formula & space group & case & functional & work function [eV] \\
\hline
AlTiSi & Cmcm, no. 63 & (010)-oriented surface & DFT-r2SCAN & 4.3 \\